Simulation summary

TaGaCo2 (I4/mmm) | r²SCAN (remark: doubtful: the cell and its end members may not have kept one structure) | E_mix (ref. TaCo3 and TaGa3, both I4/mmm): -284.7 meV atom⁻¹
TaGa2Co (F222) | HSE06 (remark: doubtful: the cell and its end members may not have kept one structure) | E_mix (ref. TaCo3 and TaGa3, both I4/mmm): 272.1 meV atom⁻¹